1. Tl2TiCl2Br4 (C2/m, monoclinic): r2SCAN+rVV10+SOC average electron effective mass 1.81 m₀
2. WReSe4 (Pmmn, orthorhombic): r2SCAN+D3(BJ) N(E) within ~0.4 eV of E_F 0.367 states/eV per atom